At the HSE level, O_i in a-Ga-Zn-O (Ga:Zn = 5:1) (local structure when q = 0: peroxide unit, O–Ga/O–Zn = 1.88/2.33 Å for one O and 1.96/2.05 Å for the other) (remark: a learned potential made the glass; not checked against measurements, and a related check on crystals missed; one site in one model) shows a transition level ε(0/−2) measured from the VBM of 2.06 eV.
At the rev-vdW-DF2 level, GaEt3 adsorbed on bare CoSi2(111), ending in a Si-Co-Si trilayer (undissociated, 0.91 molecules/nm²) (remark: not checked against measurements; at best metastable, as a reacted form is lower in r2SCAN+rVV10) shows an E_ads (negative for stable adsorption) of -0.83 eV.
At the r²SCAN on HSE06 geometries level, a Cu_{i} center in α-aluminum oxide in R-3c (charge +3, spin 1, about S6 symmetry, nucleus: Al with 6 O at 1.81 to 2.12 Å, 3.73 Å from the atom with the most spin, mean of 6 alike) (remark: the isotropic part lacks core polarization) shows an a_iso(²⁷Al) of 0.00 MHz and a b(²⁷Al) = (A∥ − A_iso)/2 of 0.56 MHz.
At the r²SCAN with a full core hole level, an O atom (neighbours Ga at 1.97 Å (which has 4 O), Zn at 2.03 Å (5 O), In at 2.09 Å (5 O), In at 2.33 Å (4 O); 2.39 Å from the defect) at an O vacancy (charge 0; the missing O was bonded to 1 In, 2 Ga and 1 Zn; nearest metals In at 1.6 Å, Zn at 2.0 Å, Ga at 2.3 Å, Ga at 2.5 Å and Ga at 2.8 Å) in amorphous InGaZnO4 (1 eV broadening, energy scale calibrated to ZnO's measured peak) (remark: such values missed their lab check; a learned potential made the glass) shows an O K-edge absorption onset at a cross section of 0.25 Mb of 531.66 eV, a centre of gravity of the oxygen K-edge X-ray absorption spectrum over 528–548 eV of 538.82 eV, an O K-edge NEXAFS peak position (1st of 3) of 534.3 eV, an absorption peak position E_peak at the O K edge (peak 2 of 3) of 538.5 eV and an O K-edge photoabsorption peak location (no. 3 of 3) of 542.8 eV.
According to HSE06 on r²SCAN geometries, an In atom (bonded to 5 O at 2.08 to 2.27 Å) in amorphous In-Ga-Zn-O (In:Ga:Zn = 1:2:1) (pristine, quenched model 3) (remark: such values missed their lab check, which had only other elements; a learned potential made the glass; the sign means little, as η is near 1) has an indium-115 quadrupolar coupling C_Q of -117 MHz.
According to r²SCAN ΔSCF, a C_{O}-C_{Si} pair in α-quartz silica in P3_221 (charge 0, atom: Si with 3 O at 1.62 to 1.64 Å and 1 C at 1.88 Å, 1.3 Å from the defect) (remark: such values missed their lab check; the frozen core may make Si's shifts 10 to 20% too large) has a Si 2p BE shift vs. pristine crystal of -0.54 eV, an initial-state component of the silicon 2p XPS chemical shift, referenced to the defect-free host of -0.21 eV and a final-state relaxation contribution to the Si 2p BE shift from the perfect-lattice value of -0.33 eV.
According to PBEsol on r²SCAN+rVV10 geometries, Al_Zr–V_O complex at the 180° (010) domain wall in orthorhombic Pca2_1 ZrO2 (tetragonal distortion in antiphase across a Pbca-like boundary, polar layers not offset, net charge +1, pair at nonpolar parent coordinates (0, 0, 0) and (0.25, -0.25, -0.25), O site of coordination number 3, 54 Å² of boundary per pair, boundary motion with O traversing the cation plane) (remark: not checked against measurements; the defect partly reverses its neighbours; a lower path may be missing; a well on the path isn't counted; uncorrected for its images' field, which can attract the wall) has an overall energy barrier for the domain wall to pass the defect, easier direction of 1.052 eV and an Ea for domain-wall motion past the defect (overall, hard direction) of 1.522 eV.
According to r²SCAN-D4//ωB97X-D3(BJ), the gas-phase ion-pair formation e⁻ + CH2I2 → CHI2⁺ + H⁻ + e⁻ (remark: not checked against measurements) has a thermochemical threshold Eth(0 K) of 10.98 eV.
According to ωB97M-V//ωB97X-D3(BJ), the gas-phase dissociative ionization e⁻ + MeOCH2CH2OMe → CH3OCH2CH2⁺ (rearranged) + OCH3 + 2 e⁻ (parent molecule: 1,2-dimethoxyethane) has a thermochemical threshold Eth(0 K) of 9.42 eV.
According to r²SCAN, hydrogen interstitial (H_i) in a-In-Ga-Zn-O with In:Ga:Zn = 3:1:2 (168-atom supercell, sample 7) (remark: a learned potential made the glass; the activation energy is too high, to judge by measurements) has a macroscopic migration barrier, highest saddle on the easiest long-range path minus deepest-site energy, q = +1 of 1.44 eV.
According to rev-vdW-DF2 on r²SCAN+rVV10 geometries, one chromium atom on a free-standing graphene sheet with a single carbon vacancy (remark: the same calculation in r2SCAN+rVV10 missed its lab check) has an adsorption energy at the most stable site, relative to the isolated atom (positive = bound) of 6.33 eV, an energy at the penetration transition state, referenced to the free atom of -3.12 eV, an energy of the lowest-energy site referenced to the adatom on the pristine sheet of -5.92 eV and an energy relative to an adatom on the pristine sheet at the transition state for passing through of -2.71 eV.
According to r²SCAN ΔSCF, a Sb_{La} center in A-type lanthana (charge 0, atom: O with 5 La at 2.43 to 2.83 Å, 3.1 Å from the defect) (remark: such values missed their lab check) has an O 1s core-level shift relative to the same site in the perfect crystal of -0.23 eV, a ΔEB(O 1s) relative to the perfect-crystal O site average of -0.49 eV, an O 1s initial-state CLS vs. the equivalent site in defect-free bulk of -0.22 eV and a ΔEB(O 1s) due to final-state effects (vs. the same site in the pristine host) of -0.01 eV.
According to ωB97M-V/SMD//B3LYP-D4, aqueous-phase Ga–N bond scission in the GaN cluster model Ga(OH)2(H2O)-NHGa(OH)2(H2O) by HO2⁻ without O–O cleavage in the anion (microsolvated by 3 extra waters, 1 mol/L etchant, metal binds the entering ligand first) (remark: this method missed its lab check; the metal has fewer neighbors than in many solids, so may react far more easily than its film; the metal may hold too few waters; ωB97M-V's barriers on metals are below measured ones; forms with a further bridge, which can be much lower, were left out) has a Gibbs free energy barrier at 25 °C (largest rise from the reactants or any preceding minimum) of 71.3 kJ mol⁻¹ and a log10 of the per-bond transition state theory rate in s⁻¹ at 25 °C in 1 M etchant of 0.3.
At the rev-vdW-DF2 level, an adlayer of atomic F on Si-terminated tetragonal WSi2(112) (1.24 nm² cell) (remark: not checked against measurements; the surface itself rearranges) shows an adsorbate formation energy averaged over the layer, 7.2 nm⁻², with the chemical potential set by F2(g) of -4.12 eV, an adsorbate formation energy averaged over the layer, 9.6 nm⁻², with the chemical potential set by F2(g) of -4.00 eV, an adsorbate formation energy averaged over the layer, 12.1 nm⁻², with the chemical potential set by F2(g) of -3.91 eV, an adsorbate formation energy averaged over the layer, 14.5 nm⁻², with the chemical potential set by F2(g) of -3.83 eV and an adsorbate formation energy averaged over the layer, 16.9 nm⁻², with the chemical potential set by F2(g) of -3.80 eV.
At the HISS level, a Si dangling bond (backed by two O and one Si) with added SH near the interface of SiO2 on Si(110) (1.4 Å deep in a-SiO2, measured from interface 1) (remark: one site in one model; the site was built around H, so may be tight; a lower structure may be missing; not checked against measurements) shows an E_bind (>0 = bound) relative to free SH•, charge 0 before and after of 3.05 eV, a binding energy (positive if bound) relative to a free SH radical (Fermi level at the VBM of Si) of 2.28 eV, a binding energy (positive if bound) relative to a free SH radical (Fermi level at mid-gap of Si) of 2.98 eV and a binding energy (positive if bound) relative to a free SH radical (Fermi level at the CBM of Si) of 3.05 eV.
According to vdW-DF2, Ru(C5H5)2 adsorbed on the clean Al(111) surface (undissociated, 0.91 molecules/nm²) (remark: the same calculation in r2SCAN+rVV10 missed its lab check) has an E_ads (negative for stable adsorption) of -0.44 eV.